DFT results

DFT (r2SCAN) predicts that Zr interstitial in a-Ru80P20 (relaxed from the largest voids, mean over sites) (remark: not checked against measurements; a learned potential made the glass) has an incorporation energy with respect to bulk Zr of -0.97 eV. DFT-PBEsol predicts that the band of the bend of OH bonded to Si (mixed with the motion of the slab's own bonds; the higher in wavenumber of 2 such; one mode per cell) at the reacting site before the step O-H* + Si2Cl6 → O-Si(SiCl3)Cl2* + HCl (SiCl3 = trichlorosilyl) on amorphous SiO2 with 4.1 OH per nm² (1.5 nm² cell) (remark: not checked against measurements; one small patch, and a learned potential made the glass; less sure, as it couples to atoms that were held) has an absolute IR intensity A per cell (E-field perpendicular to the surface) of 76 km/mol. DFT (r2SCAN) gives crystalline GaAlAs2 (P-4m2) with 3.4×10²⁰ cm⁻³ of Te impurities at 1.56% As-site occupancy (ordered alloy, periodic array of neutral dopants, at the undoped r2SCAN lattice, no spin-orbit coupling) (remark: the same calculation in HSE06 missed its lab check) a calculated bandgap shift of the undoped host with the same number of added electrons and a uniform compensating background of -0.002 eV. ωB97M-V//r²SCAN+rVV10 predicts that the ligand transfer Cl* + Hhfac → hfac* + HCl, which hands hfac to a top Ga atom (originally bonded to 3 N and 2 Cl) on GaN(0001), with three Cl for every four top Ga atoms (1.05 nm² cell) (remark: not checked against measurements; other bonds change too; the polar slab has an unscreened field) has a ΔEr from isolated reactants to desorbed products of 0.28 eV and a reaction energy to the adsorbed products, referenced to the separated reactants, excluding desorption of 0.36 eV. LAK ΔSCF on r²SCAN geometries predicts that a Ta atom (bonded to 5 N at 1.90 to 2.42 Å; 1.9 Å from the defect's centre; in the electrode's outer plane) at an O vacancy (2.0 Å into the amorphous HfO2 from the electrode's outer plane) in a stack of amorphous HfO2 film with TaN(001) top and bottom electrodes and 4.8 × 10¹⁴ cm⁻² of extra oxygen (remark: atoms' shifts narrowly missed their lab check; one small model of the interface; the stack has a lower, rebuilt form; includes a wider rearrangement of the stack; atoms move off their sites) has a Ta 4f binding energy shift with respect to the same atom without the defect of 0.20 eV. PW6B95-D3(BJ)//ωB97X-D3(BJ) (ωB97X-V for some structures) predicts that the vapor-phase exchange reaction of W(CH3)6 with SiH3N(CH3)2 yielding W(N(CH3)2)(CH3)5 and SiH3CH3 (remark: not checked against measurements) has a ΔrH(298 K) of -69.4 kJ mol⁻¹. r²SCAN molecular dynamics predicts that the recoil ejection of F from the surface of initially clean Mo(110) with 7.2 F atoms added per nm² (kick along the outward normal to the F atom, which has 3 F-Mo bonds to the surface and is outermost, 0.84 nm² cell at 0 K) (remark: not checked against measurements; may be off, as the trajectory didn't conserve energy well; the fragment may still share charge with the slab where its flight was stopped) has an estimated asymptotic outward kinetic energy of F for an initial recoil energy of 5.733 eV of 0.17 eV. DFT (r2SCAN) gives an O atom (bonded to 2 Ga and 2 Zn; to 2 Ga and 1 Zn without the defect; 2.77 Å from the defect) at an O vacancy holding one H (charge -1; as H on metal; the missing O was bonded to 2 Ga and 1 Zn; nearest metals Ga at 1.2 Å, Ga at 1.7 Å, Zn at 2.7 Å, Ga at 3.5 Å and Zn at 3.6 Å) in a-GaZnO (Ga:Zn = 1:1) (remark: not checked against measurements; a learned potential made the glass; metals trap two of the electrons; without the cell's charged background, about 0.2 eV higher per unit of positive charge; with the core hole its sign may differ) an initial-state ΔBE(O 1s) vs. the O mean in the defect-free film of -0.42 eV and an O 1s BE shift (initial state only, same atom, defective minus pristine) of -0.10 eV. HSE06 on r²SCAN geometries gives an O atom (bonded to 2 In and 1 Zn; 3.24 Å from the defect) at two interstitial H from a split H2 (charge 0; as one H on metal and a hydroxyl; the metals nearest to either H are In at 1.7 Å, Zn at 2.4 Å, Zn at 2.4 Å, In at 2.8 Å and Zn at 3.4 Å) in InGaZnO4 in a low-density amorphous state at 4.75 g/cm³ (remark: such values missed their lab check; a learned potential made the glass; the structure isn't a minimum in HSE06) a NQCC C_Q for ¹⁷O of 4.85 MHz. ωB97M-V/SMD//B3LYP-D4 gives the aqueous cleavage of the Si-O bond of SiF-O at a corner of the cube Si8O12, whose other corners bear H (a cluster model of SiO2) by HF (3 further explicit waters, etchant at 1 mol/L, associative path) (remark: this method missed its lab check) a ΔG‡ at 25 °C (maximum rise in G from the reactants or any prior minimum) of 64.3 kJ mol⁻¹, a log10 k (Eyring, per bond, k in s⁻¹, 25 °C, 1 M etchant) of 1.5 and an Eyring log(k2/M⁻¹ s⁻¹) per bond at 25 °C and infinite dilution of 1.5. rev-vdW-DF2 predicts that the band of the bend of NH bonded to two Si (mixed with the antisymmetric Si-N stretch of NH bonded to two Si; the 2nd highest in wavenumber of 3 such; 3 modes per cell) on amorphous Si3N4 with 4.3 NH2 and 4.3 NH per nm² (1.2 nm² cell) (remark: not checked against measurements; one small patch, and a learned potential made the glass) has an absolute IR intensity A per cell (E-field perpendicular to the surface) of 24 km/mol. ωB97M-V//ωB97X-D3(BJ) predicts that the gas-phase dissociation Co(MeCp)(chd)⁻ → Co(MeCp)⁻ + chd (chd: 1,3-cyclohexadiene) (remark: not checked against measurements; the double hybrid and the other functionals disagree) has a ΔE_diss(0 K) of 1.77 eV. DFT (r2SCAN) gives Te at a substitutional site complexed with Pt at a substitutional site in diamond cubic silicon (space group Fd-3m, no. 227) (in its lowest form at each charge) a minimum eigenvalue of the elastic dipole tensor P(q = +1), electron chemical potential at the VBM (positive for a defect that expands the host) of -0.7 eV, an elastic dipole tensor, middle principal component, q = +1, EF at VBM, positive if the defect expands the lattice of 7.0 eV and a largest principal value of the elastic dipole tensor in charge state +1 with the Fermi level at the VBM (positive for lattice expansion) of 15.2 eV. ωB97M-V/SMD//B3LYP-D4 gives the aqueous cleavage of the Ge-Si bond of GeH2(SiH3)-SiH3 (a cluster model of SiGe) by water (helped by ethylenediamine) (3 further explicit waters, etchant at 1 mol/L, direct path with no adduct) (remark: this method missed its lab check) a relative Gibbs energy of the pre-reactive complex (25 °C, separated reactants as zero) of 23.9 kJ mol⁻¹. DFT (r2SCAN) gives a Zn atom (bonded to 5 O; 3.51 Å from the defect) at an O vacancy (charge 0; the missing O was bonded to 2 In and 1 Zn; nearest metals In at 1.7 Å, In at 2.2 Å, Zn at 2.4 Å, In at 3.0 Å and In at 3.1 Å) in amorphous In-Ga-Zn-O (In:Ga:Zn = 2:1:3) (remark: such values missed their lab check; a learned potential made the glass) a zinc-67 quadrupolar coupling C_Q of 7.2 MHz and an electric field gradient asymmetry parameter of 0.33. r²SCAN+rVV10//rev-vdW-DF2 predicts that dissociation of adsorbed SiH2Cl2 into SiHCl2* and H* on Si-terminated CoSi2(111) bearing 3.4 acetylacetonate per nm² (1.49 nm² cell, acac: acetylacetonate) (remark: the same calculation in rev-vdW-DF2 missed its lab check on clean surfaces' barriers; the surface itself rearranges; the layer rearranges into a lower form than its reference; an adsorbed state may be short-lived; the layer has a lower arrangement that the search missed; counts from the reactant's rearranged layer; the top may be too high, as its layer is in a higher form than the reactant's) has a forward activation barrier from the adsorbed reactant of 2.08 eV. harmonic transition-state theory on optB88-vdW//rev-vdW-DF2 predicts that the reaction iPr-amd* → CH3CH(CH3)NC(CH3)N* + CH3CHCH3* on Al/Cu-terminated θ-CuAl2(101) (iPr-amd: N,N'-diisopropylacetamidinate) (remark: the same calculation in rev-vdW-DF2 missed its lab check on barriers) has a base-10 logarithm of the forward reaction rate constant in s⁻¹ at 200 °C of -1.4, a base-10 logarithm of the forward reaction rate constant in s⁻¹ at 300 °C of 1.3, a base-10 logarithm of the forward reaction rate constant in s⁻¹ at 400 °C of 3.2 and a 300 °C reverse rate constant per site at unit coverages, log10(k/s⁻¹) of -4.7. r²SCAN-D4//ωB97X-D3(BJ) predicts that the gas-phase reaction MoO(CH3O)Cl3 + CH3OH → MoO(CH3O)2Cl2 + HCl (remark: the same calculation in ωB97M-V missed its lab check on activation energies) has an activation enthalpy at 298 K relative to the separated reactants on the singlet surface of -14.8 kJ mol⁻¹. r²SCAN ΔSCF gives a Ti atom (bonded to 1 O at 2.08 Å, 1 C at 2.10 Å and 4 Al at 2.73 to 3.08 Å; bonded to the added O; 1.8 Å into the electrode from the electrode's outer plane) at O on C's site (2.0 Å into the electrode from the electrode's outer plane) in a stack of amorphous HfO2 capacitor with Ti3AlC(001) electrodes (remark: atoms' shifts narrowly missed their lab check; one small model of the interface; the stack's own moments are left out) a Ti 2p binding energy shift with respect to the same atom without the defect of 0.07 eV. r²SCAN-D4/SMD//B3LYP-D4 predicts that the Sn–N bond-breaking step in wet etching of surface-oxidized tin nitride by aqueous H2O2 (SnF3-NHSn(OH)3 cluster, no O–O scission) (3 further explicit waters, etchant at 1 mol/L, a path on which the metal first binds the new group) (remark: this method missed its lab check; the metal has fewer neighbors than in many solids, so may react far more easily than its film; the metal may hold too few waters; ωB97M-V's barriers on metals are below measured ones; forms with a further bridge, which can be much lower, were left out) has a ΔG‡ at 25 °C (maximum rise in G from the reactants or any prior minimum) of 82.6 kJ mol⁻¹ and a log10 k (Eyring, per bond, k in s⁻¹, 25 °C, 1 M etchant) of -1.7. r²SCAN+rVV10 predicts that the removal of one surface atom as InCl(g) on Cl adsorbed on clean In0.5Ga0.5As(110), coverage 5.5 nm⁻² (1.46 nm² cell) (remark: not checked against measurements; a rebuilt layer, which a real surface needn't reach; an upper bound; the alloy is an ordered stand-in) has a removal energy of the most easily removed site found, with surface species providing any ligands of 2.28 eV. harmonic transition-state theory on r²SCAN+rVV10//rev-vdW-DF2 gives the reaction Rh(acac)(cod)* → Rh(cod)* + acac* on Rh(211) precovered with 5.6 CH3 per nm² (1.78 nm² cell, acac: acetylacetonate, cod: 1,5-cyclooctadiene) (remark: the same calculation in rev-vdW-DF2 missed its lab check on clean surfaces' barriers; the barrier may be too high, as the path starts above the reactants' lowest state; DFT didn't follow the whole path; the slab's lower magnetic state isn't used; may be too fast, as any rise to the separated fragments isn't counted) a base-10 logarithm of the forward reaction rate constant in s⁻¹ at 200 °C of 8.4, a base-10 logarithm of the forward reaction rate constant in s⁻¹ at 300 °C of 9.3, a base-10 logarithm of the forward reaction rate constant in s⁻¹ at 400 °C of 10.0 and a decadic logarithm of the reactive sticking coefficient at 300 °C in the absence of blocking by the layer of 0.0. hybrid DFT (HSE06) predicts that W substituting for Hf in ordered Hf0.5Zr0.5O2 (space group Pc, no. 7) (polar orthorhombic phase, Hf and Zr in alternate (001) planes, charge -2, spin 1, about C1 symmetry, nucleus: Zr with 7 O at 2.04 to 2.27 Å, 3.42 Å from the atom with the most spin) (remark: not checked against measurements; this charge is never the stable one) has a quadrupole interaction constant eQV_zz/h for zirconium-91 of 19.1 MHz and an asymmetry parameter η of 0.32. PBE0-D3(BJ)//ωB97X-D3(BJ) predicts that the gas-phase ligand exchange MoOCl4 + In(CH3)3 → MoO(CH3)Cl3 + In(CH3)2Cl (remark: not checked against measurements; part of the path wasn't followed, so the barrier may be higher) has a ΔH‡(298 K) from separated reactants on the singlet surface of -16.6 kJ mol⁻¹.